Simulation summary

According to HSE06 hybrid DFT, a (10-11)-oriented Au2Ni3Sn2 surface (R-3m) (11.0 Å film) has a work function φ of 4.6 eV. At the r2SCAN meta-GGA level, a (001)-oriented Rh4Co surface (C2/m) (11.2 Å film) shows a work function φ of 4.9 eV. At the DFT (PBEsol) level, a (10-10)-oriented NbCo2 surface (P63/mmc) (8.2 Å film) shows a work function φ of 4.3 eV. At the r2SCAN meta-GGA level, a (110)-oriented Ca4Ga2N surface (I41/amd) (8.4 Å film) shows a work function φ of 2.6 eV.